First-principles data

Calculations on AuNiSb10Sn8 (Cmmm) with vdW-DF2 (remark: doubtful: it includes the strain energy of another functional's geometry) yield an energy relative to the composition-weighted average of AuSn4Sb5 and NiSn4Sb5 in their I4/mmm forms of 1.890 meV atom⁻¹.
With r2SCAN, we obtain for Cu3La2O6Y(110) (C2/m) (3.6 Å film) (remark: doubtful: it includes the strain energy of another functional's geometry) a surface energy γ of 0.82 J/m^2.
With r2SCAN, we obtain for an Ag_Pt center in CoNi9Pt2 (P4/mmm) (1 in 8) a length of lattice vector a of 3.605 angstrom, a unit-cell edge length c of 10.62 angstrom, an average distance from the impurity site to the 12 nearest atoms of 2.587 angstrom and a lattice volume change on a per-atom basis of 0.283 %.
With MS-B86bl, we obtain for a V_Sb^{0} center (site 1 of 3) in La2MgNi3Sb4 (P-4m2) (30-atom cell) a density of electronic states g(E) within roughly 0.4 eV on either side of the Fermi level of 0.404 states/eV per atom.
With PBEsol, we obtain for a neutral B vacancy in SrInB2O6 (R-3) (40-atom cell, from the pure elements) a ΔE_f of 5.94 eV.
Calculations on a Te_Se^{0} center (site 2 of 5) in Cd3Se5TeZn3 (Cm) (36-atom cell, from the pure elements) with HSE06 (remark: doubtful: it includes the strain energy of another functional's geometry) yield a ΔE_f of 0.66 eV.
Calculations on the (110) surface of TiRhAs (F-43m) (10.3 Å film) with N12-SX yield a theoretical E_g of 0.57 eV.
With HISS, we obtain for AlNi2P(010) (P21/c) (10.9 Å film) a theoretical E_g of 0.00 eV.